TiO2 (space group P42/mnm), rutile-type structure, in shear on (110) along [001], other stresses relaxed; DFT (r2SCAN); distance between the Ti-O neighbours that the load stretches most (at 0% shear strain) 1.981 Å; distance between the Ti-O neighbours that the load stretches most (at 1.4% shear strain) 1.981 Å